ZrSSe-on-ZrSe$_2$ bilayer with the ZrSSe layer ordered S-Zr-Se upward, in the intermediate stacking midway between AbC AcB and AbC BaC, stacking sequence read from the bottom up, capital letters denote anions, lattice-matched by strain | HSE06-D3(BJ) on r²SCAN+rVV10 geometries (remark: not checked against measurements; sensitive to the layer spacing, which this method didn't relax) | energy difference relative to the AbC AcB stacking configuration 20.81 meV per unit cell